Computed values

| Formula | Symmetry | System | Functional | Remark | Result |
|---|---|---|---|---|---|
| ZrWC2 | - | slab cut parallel to the (11-20) plane, about 9 Å thick (on the ordered crystal's own axes), with Ti for the outermost W | LDA | - | work function 2.96 eV |
| L12 FeNi3(111) surface | - | 8.1 Å film | PBEsol | doubtful | spin polarisation near the Fermi level -66.38 % |
| orthorhombic PtNiSi2(100) surface | Pmn21, no. 31 | 3.5 Å film | LDA | - | density of states within about 0.2 eV of the Fermi level 0.640 states/eV per atom |
| tetragonal HfSnSe4(001) surface | I41/a, no. 88 | 10.3 Å film | PBEsol | - | density of states within about 0.2 eV of the Fermi level 0.262 states/eV per atom |
| ZrTiS2Se2 | P3m1 | neutral S vacancy (next to 3 Ti), under -3% of biaxial strain in the (0001) plane, 24-atom cell, from the pure elements | PBE+D3(BJ) | - | formation energy 3.26 eV |
| TiHfCN | R3m | (11-20) surface, 7.9 Å film | PBE | - | surface energy 3.01 J/m2 |
| monoclinic ordered SbAsSe1.5Te1.5 | Cm, no. 8 | Se-site Bi (site 1 of 3), 1 in 9 | PBE+D3(BJ) | - | lattice constant a 6.960 Å; lattice constant b 4.039 Å; lattice constant c 19.28 Å; mean distance from the doped site to its 6 nearest neighbours 2.976 Å; change in volume per atom 0.969 % |
| orthorhombic Na2CdSiO4 | C2221, no. 20 | Si-site In, 1 in 4 | r2SCAN | doubtful | substitution energy 7.81 eV |
| rhombohedral BiSbSeTe2 | R3m, no. 160 | free-standing 2D crystal, 1 layer | PET-OMAD-S+D3(BJ) (machine-learned potential) | - | cleavage energy 0.71 J/m2 |
| MoSi2C3 | P3m1 | - | PET-MAD-S 1.6 (machine-learned potential) | - | elastic constant C44 68.31 GPa; Poisson's ratio (Hill average) 0.283 |
| orthorhombic Mg2Ag5 | Immm, no. 71 | Mg-site Au, 25% Au | PW91 | - | density of states within about 0.4 eV of the Fermi level 0.282 states/eV per atom |
| Pt4GeSi3 | Pm | - | PBEsol | - | density of states within about 0.4 eV of the Fermi level 0.249 states/eV per atom |
| β-TiCl3 | P63/mcm | neutral C interstitial, 24-atom cell | PBE+D3(BJ) | - | density of states within about 0.4 eV of the Fermi level 0.395 states/eV per atom; net spin moment of the cell 0.003 μB; largest spin moment on one atom 0.002 μB |
| tetragonal LaCuCoGe2(100) surface | I-4m2, no. 119 | 4.1 Å film | PBEsol | doubtful | largest spin moment on one atom 0.000 μB |
| cubic GaBAl6N8 | F-43m, no. 216 | - | HSE03 | - | computed band gap 4.21 eV |
| Zr3Si2 | P4/mbm | (100) surface, 7.1 Å film | r2SCAN | doubtful: it includes the strain energy of another functional's geometry | surface energy 2.33 J/m2 |